Calculated properties

| Formula | System | Method | Remark | Result |
|---|---|---|---|---|
| interstitial H near the interface of SiO2 on Si0.75Ge0.25(001) strained to Si | 8.3 Å into the Si0.75Ge0.25 from interface 1, bonded to 1 Ge + 1 Si at charge +1, bonded to 1 Si at charge -1 | HISS | one site in one model; a metastable level in HSE06; the same calculation in HSE06 missed its lab check | thermodynamic charge transition level ε(+1/0) referenced to the Si0.75Ge0.25 valence band maximum 0.90 eV; thermodynamic charge transition level ε(0/-1) referenced to the Si0.75Ge0.25 valence band maximum 0.52 eV |
| H_i near the pseudomorphic Si0.75Ge0.25/Si(001) interface | 1.3 Å into the Si0.75Ge0.25 from interface 1, bonded to 2 Si at charge +1, bonded to 1 Si at charge -1 | TASK | one site in one model; a metastable level in HSE06; its depth differs with its charge; the same calculation in HSE06 missed its lab check | thermodynamic charge transition level ε(+1/0) referenced to the Si0.75Ge0.25 valence band maximum 0.51 eV |
| interstitial H near the interface of HfO2/SiO2 on Si0.75Ge0.25(001) strained to Si | 0.4 Å into the Si0.75Ge0.25 from interface 4, the lower (001) face of Si0.75Ge0.25 against SiO2, bonded to 2 Si at charge +1, bonded to 1 Si at charge -1 | HSE | one site in one model; a metastable level; this method missed its lab check | thermodynamic charge transition level ε(+1/0) referenced to the Si0.75Ge0.25 valence band maximum 0.73 eV; depth of the (+1/0) level below the Si0.75Ge0.25 conduction band minimum 0.19 eV; +1/0 trap level above the valence band edge of amorphous HfO2 4.23 eV; E_CBM(a-HfO2) − ε(+1/0) 1.33 eV; +1/0 trap level above the valence band edge of amorphous SiO2 4.80 eV; E_CBM(a-SiO2) − ε(+1/0) 2.67 eV |